Calculated properties

According to DFT-PBEsol, Ge₃C (space group P3m1) (remark: without LO-TO splitting) has a highest-frequency Γ mode without LO–TO splitting of 657 cm-1. At the PBEsol+D3(BJ) level, Ga₂AlAs₂Bi (space group I4̄m2) shows a calculated bandgap of 0.00 eV. According to optB88-vdW, MnCoAlSi (space group F4̄3m) (-0.75% uniaxial deformation along [111]) has an atomic volume of 11.2 Å3/atom. According to DFT-PBE, V2Rh3Sn2As (space group Pbam) has a magnetization M of 0.00 μ_B/atom. At the PET-OMat-S (machine-learned potential) level, AuYTe₂ (space group P3m1) (remark: doubtful: it relaxed to a cell whose proportions differ from the given one's by over 8%) shows a compression modulus of 17 GPa. At the PBEsol+U level, HfTiO₄ (space group Cmmm) shows a relative total energy (P4/mmm phase taken as zero) of -119.9 meV atom⁻¹. At the DFT-r2SCAN level, TaNbC₂ (space group Fd3̄m) shows a formation energy from the elements of -0.72 eV atom⁻¹. According to HSE06@PBE, SnSiO₄ (space group F4̄3m) has a calculated direct band gap of 4.919 eV. At the HSE06@PBE level, Tl₂ClI (space group Amm2) shows a calculated direct band gap of 2.085 eV. At the DFT-r2SCAN level, anti-Ruddlesden-Popper Ca₄Sb₂O (-1% isotropic strain within the (001) plane) shows an E(ε) − E(0) of 2.102 meV atom⁻¹ and a mean in-plane stress σ∥ (positive = tensile) of -1.256 GPa. According to DFT-r2SCAN, InI (space group Fm3̄m) has a formation energy from the elements of -0.62 eV atom⁻¹. Measurements on InI (Cmcm) find a formation enthalpy of -116 kJ/mol (298 K). At the DFT-PBEsol level, Sc3BiO6 (space group R3) shows a formation energy from the elements of -3.02 eV atom⁻¹.